Compound & Space group & Case & Method & Result \\
\hline
NpO₆Ta & C2/m & - & r²SCAN & hole mass (at 17° from c) 2.1 m_e; hole mass (along b) 2.2 m_e; hole mass (at 17° from the normal to the bc plane) 7.5 m_e \\
Ba2Pt4ZnSn3 & P-4m2 & - & r²SCAN & mean Bader charge (Ba) 1.32 e; mean Bader charge (Pt) -1.16 e; mean Bader charge (Zn) 0.37 e; mean Bader charge (Sn) 0.54 e \\
Sc4Pd2PtZn & R-3m & - & r²SCAN & formation energy -0.90 eV per atom \\
Bi6Ti3RuO18 & P1 & 99Ru Mössbauer spectrum & r²SCAN & isomer shift against Ru metal (Ru) 0.23 mm/s; quadrupole coupling (Ru) 0.27 mm/s; field gradient Vzz (Ru) 3.43 ×10²¹ V/m²; field gradient's asymmetry (Ru) 0.64 \\
CeMnNaO₆W & R3m & - & HSE06 & calculated band gap 2.22 eV \\
H₆LaMgNa & P3 & - & r²SCAN & hole mass (in the ab plane) 3.4 m_e; hole mass (along c) 0.38 m_e \\
La2AmO5 & C2/c & - & r²SCAN & electron mass (along c) 4.3 m_e \\
IrK₂O₄Ra & I4̄m2 & - & r²SCAN & Neel temperature 6.6 K; mean field temperature 15 K; Curie Weiss temperature -45 K; magnon bandwidth 5.0 meV; fastest magnon speed 2.7 km/s \\
Br₂ILaNPu & C2/m & - & r2SCAN+rVV10 & formation energy -1.94 eV per atom \\
FPbS & Cmce & - & r2SCAN+rVV10 & field gradient Vzz (Pb) -2.89 ×10²¹ V/m²; field gradient's asymmetry (Pb) 0.81; field gradient Vzz (S) 23.7 ×10²¹ V/m²; field gradient's asymmetry (S) 0.05; quadrupole coupling size (S) 39.8 MHz; highest NQR line (S) 19.9 MHz \\
Au₆GaSnSr₂ & Pmmn & - & r²SCAN & calculated band gap with spin-orbit coupling 0.00 eV \\
K2Sc2PaS6 & C2/m & - & r2SCAN+rVV10 & field gradient Vzz (K) -2.04 ×10²¹ V/m²; field gradient's asymmetry (K) 0.01; quadrupole coupling size (K) 2.97 MHz; highest NQR line (K) 1.49 MHz; field gradient Vzz (Sc) 0.53 ×10²¹ V/m²; field gradient's asymmetry (Sc) 0.36 \\